Calculated properties

r2SCAN predicts that Sc3CuIn2 (P4/mmm) has a Cu-site V_zz of 2.41 ×10²¹ V/m², an EFG asymmetry (Cu) of 0.00, a Cu NQCC (absolute value) of 12.8 MHz, a position of the highest-frequency peak in the copper NQR spectrum of 6.41 MHz, an In-site V_zz of -9.34 ×10²¹ V/m² and an EFG asymmetry (In) of 0.00. r2SCAN+rVV10 gives LuSbI6 (C2) a Lu-site V_zz of -0.39 ×10²¹ V/m², an EFG asymmetry (Lu) of 0.43, a Lu NQCC (absolute value) of 32.6 MHz, a position of the highest-frequency peak in the lutetium NQR spectrum of 6.86 MHz, a Sb-site V_zz of -1.28 ×10²¹ V/m² and an EFG asymmetry (Sb) of 0.20. r2SCAN gives La2Rh4Ge3Si (P-4m2) a La-site V_zz of 2.56 ×10²¹ V/m², an EFG asymmetry (La) of 0.39, a La NQCC (absolute value) of 12.8 MHz, a position of the highest-frequency peak in the lanthanum NQR spectrum of 2.69 MHz, a Si-site V_zz of -2.84 ×10²¹ V/m² and an EFG asymmetry (Si) of 0.00. r2SCAN+rVV10 predicts that PbGa2I2Br2 (C2/m) has an I-site V_zz of -18.1 ×10²¹ V/m², an EFG asymmetry (I) of 0.16, an I NQCC (absolute value) of 301 MHz, a position of the highest-frequency peak in the iodine NQR spectrum of 89.8 MHz, a Br-site V_zz of 9.04 ×10²¹ V/m² and an EFG asymmetry (Br) of 0.06.